Simulation summary

Formula & Symmetry & Method & Average distance from U to its 9 nearest neighbors [Å] & Average distance from Zr to its 9 nearest neighbors [Å] \\
\hline
S4 Se4 U3 Zr1 & #6 & PBEsol & 2.872 & 2.798 \\